DFT results

Formula & Space group & Functional & Result & experiment \\
\hline
Ru$_{2}$Bi$_{5}$O$_{12}$ & C2/m & r²SCAN & density ρ 8.73 g/cm3; formation energy with respect to competing phases 22 meV per atom; cohesive energy (E$_{coh}$) 4.29 eV atom⁻¹ & - \\
sodium dihydrogen phosphide (NaPH$_{2}$) & C2/c & r²SCAN+rVV10 & density ρ 1.59 g/cm3; formation energy with respect to competing phases -15 meV per atom; cohesive energy (E$_{coh}$) 2.61 eV atom⁻¹ & - \\
RhY$_{3}$Si$_{3}$ & C2/m & r²SCAN & density ρ 5.32 g/cm3; formation energy with respect to competing phases -5 meV per atom; cohesive energy (E$_{coh}$) 5.54 eV atom⁻¹; DOS(E$_{F}$) 0.52 per eV per atom & - \\
SrPtIn & Pnma & r²SCAN+rVV10 & density ρ 9.13 g/cm3; formation energy with respect to competing phases -17 meV per atom; cohesive energy (E$_{coh}$) 4.44 eV atom⁻¹; DOS(E$_{F}$) 0.47 per eV per atom & - \\
TaCu$_{3}$Se$_{3}$S & R3m & r²SCAN & density ρ 5.98 g/cm3; formation energy with respect to competing phases -1 meV per atom; cohesive energy (E$_{coh}$) 4.40 eV atom⁻¹ & - \\
ordered AlSb$_{0.5}$As$_{0.5}$ & I$\bar{4}$2d & r²SCAN+rVV10 & density ρ 4.04 g/cm3; formation energy with respect to competing phases 18 meV per atom; cohesive energy (E$_{coh}$) 3.74 eV atom⁻¹ & - \\
ordered Mg$_{0.2}$Cd$_{0.8}$O & P3m1 & r²SCAN & density ρ 5.97 g/cm3; formation energy with respect to competing phases 118 meV per atom; cohesive energy (E$_{coh}$) 3.49 eV atom⁻¹ & - \\
Hf$_{3}$CS$_{3}$ & R3m & r²SCAN & density ρ 8.47 g/cm3; formation energy with respect to competing phases 184 meV per atom; cohesive energy (E$_{coh}$) 6.55 eV atom⁻¹; DOS(E$_{F}$) 0.42 per eV per atom & - \\
TaTlTeO$_{6}$ & P312 & r²SCAN & density ρ 6.71 g/cm3; formation energy with respect to competing phases 87 meV per atom; cohesive energy (E$_{coh}$) 5.06 eV atom⁻¹ & - \\
GaAu$_{3}$Ag$_{2}$ & C2/c & r²SCAN & density ρ 13.98 g/cm3; formation energy with respect to competing phases 22 meV per atom; cohesive energy (E$_{coh}$) 3.24 eV atom⁻¹; DOS(E$_{F}$) 0.28 per eV per atom & - \\
Ga$_{2}$CuAgO$_{4}$ & P$\bar{6}$m2 & r²SCAN & density ρ 6.78 g/cm3; formation energy with respect to competing phases 29 meV per atom; cohesive energy (E$_{coh}$) 4.41 eV atom⁻¹ & - \\
Ti$_{3}$O$_{3}$N$_{2}$ & Cmcm & r²SCAN+rVV10 & density ρ 4.02 g/cm3; formation energy with respect to competing phases 26 meV per atom; cohesive energy (E$_{coh}$) 6.76 eV atom⁻¹ & - \\
Al$_{3}$Ni$_{4}$Ge & R$\bar{3}$m & r²SCAN & density ρ 6.83 g/cm3; formation energy with respect to competing phases 53 meV per atom; cohesive energy (E$_{coh}$) 4.68 eV atom⁻¹; DOS(E$_{F}$) 0.34 per eV per atom & - \\
IrMoTi₂ & Fm3̄m & r²SCAN & density ρ 10.59 g/cm3; formation energy with respect to competing phases -30 meV per atom; cohesive energy (E$_{coh}$) 6.21 eV atom⁻¹; DOS(E$_{F}$) 0.94 per eV per atom & - \\
A15 Ti$_{3}$Sb & - & r²SCAN & density ρ 6.17 g/cm3; formation energy with respect to competing phases -31 meV per atom; cohesive energy (E$_{coh}$) 4.59 eV atom⁻¹; DOS(E$_{F}$) 0.64 per eV per atom & - \\
Ca3Ti2O7 & Cmc21 & r²SCAN & density ρ 3.81 g/cm3; formation energy with respect to competing phases 11 meV per atom; cohesive energy (E$_{coh}$) 6.36 eV atom⁻¹ & density 3.75 g/cm³ (annealed at 1200 C) \\